First-principles data

Formula; Space group; Case; Method; Remark; Result
pristine Co(0001); -; "surface Co atom (bonded to 9 Co, and to Ti of the adsorbate; 0.1 Å below the adsorbate-free surface's top heavy atom) beside the adsorbed product of the step TiCl4 → TiCl3* + Cl*, at a coverage of 1.19/nm²"; RPBE ΔSCF on r2SCAN+rVV10 geometries; "its lab check passed, but had no case like this; its calibration, in a metal, may not carry over; the product may have lower forms; about the mean of a spin-split line"; Co 2p3/2 BE (vs. EF, one-point calibration to experiment) 778.51 eV
In-Ga-Zn oxide (amorphous, 5:1:6 metal atomic ratio); -; "In atom (bonded to 4 O; to 5 O without the defect; 2.48 Å from the defect) at an O vacancy (charge +2; the missing O was bonded to 3 In and 1 Ga; nearest metals In at 2.4 Å, In at 2.5 Å, Ga at 2.6 Å, In at 2.8 Å and Zn at 3.4 Å)"; LAK on r2SCAN geometries; "such values missed their lab check, which had only other elements; a learned potential made the glass"; C_Q(¹¹⁵In) -211 MHz
IrCl3 on Si-terminated IrSi(011) (cell axes b < a < c) pre-covered with 7.6 Si/nm²; -; 1.57 nm² surface supercell; RPBE//rev-vdW-DF2; "the same calculation in rev-vdW-DF2 missed its lab check on clean surfaces; an adsorbed state may be short-lived; it may split as it lands"; Ead (negative = bound) -4.84 eV
Ru; P63/mmc; Ar_i defect, ground-state configuration, Ar in 4-fold Ru coordination, gaseous Ar as reservoir; r²SCAN; "not checked against measurements; the small cell strains the interstitial, raising its energy"; "dissolution energy neglecting zero-point vibrations 14.09 eV; E_sol (with ZPE) 14.16 eV"
TaN; P-62m; diffusion of interstitial helium, highest saddle point along the three-dimensional migration path, He adjacent to 2 Ta and 2 N; r²SCAN; rough, from a coarse k-mesh; relaxation volume ΔV_rel 9.3 Å3
In-Ga-Zn oxide (amorphous, 3:1:2 metal atomic ratio); -; "Ga atom (bonded to 4 O; 3.88 Å from the defect) at an O vacancy with one H 3.6 Å away (charge -1; as H on metal; the missing O was bonded to 3 In and 1 Ga; the metals nearest to the vacant site are Zn at 1.5 Å, Ga at 1.6 Å, In at 2.5 Å, Zn at 2.8 Å and Zn at 3.5 Å)"; HSE06 on r2SCAN geometries; "such values missed their lab check; a learned potential made the glass; it may ionize in a larger cell; metals trap two of the electrons, and in HSE06 such forms are almost never as stable as charge +1"; ⁷¹Ga NMR quadrupolar coupling parameter C_Q 12.5 MHz
reaction HF* → F* + H* on Ru/Si-terminated CsCl-type RuSi(110) precovered with 14.4 F per nm²; -; 0.97 nm² surface supercell; harmonic transition-state theory on r2SCAN+rVV10//rev-vdW-DF2; "the same calculation in rev-vdW-DF2 missed its lab check on clean surfaces' barriers; the surface itself rearranges; the layer rearranges into a lower form than its reference; an adsorbed state may be short-lived; the layer has a lower arrangement that the search missed; counts from the reactant's rearranged layer; the search may have missed a lower arrangement of the layer; may include a further rebuilding of the surface; the layer is metastable"; "log10 of the forward rate constant in s⁻¹ at 200 °C -2.0; log10 of the forward rate constant in s⁻¹ at 300 °C 0.6; log10 of the forward rate constant in s⁻¹ at 400 °C 2.5"
Hf on Ir's site in amorphous Ir45Ta55; -; mean over sites; r²SCAN; "not checked against measurements; a learned potential made the glass; only 2 sites gave a value"; substitution energy relative to bulk Hf and bulk Ir 0.98 eV